{"compound": "NaNi₅Ge₃", "space_group": "Cmcm", "method": "r2SCAN meta-GGA", "modulus of rigidity [GPa]": 43, "tensile modulus [GPa]": 115}
{"compound": "ScW7S16", "space_group": "P-6m2", "method": "HSE06+D3", "formation enthalpy [eV atom⁻¹]": -0.9}
{"compound": "HfNiBi", "space_group": "F4̄3m", "method": "r2SCAN+rVV10", "cell volume per atom [Å^3/atom]": 20}
{"compound": "Hf₃TiO₈", "space_group": "I4̄2m", "method": "HSE06 hybrid DFT", "theoretical Eg^dir [eV]": 5.32}
{"compound": "(101̄1)-oriented V₂SiC surface", "space_group": "P6₃/mmc", "method": "r2SCAN meta-GGA", "surface energy σ [J m-2]": 2.3}
{"compound": "CaCoOTe", "space_group": "P63mc", "method": "r2SCAN+rVV10", "bulk elastic modulus [GPa]": 59}
{"compound": "Ga₄AsP₃", "space_group": "Amm2", "method": "r2SCAN+rVV10", "magnetization M [μ_B/atom]": 0.0}
{"compound": "(221)-oriented perovskite-type LuRh₃B surface", "method": "r2SCAN meta-GGA", "surface energy σ [J m-2]": 2.4}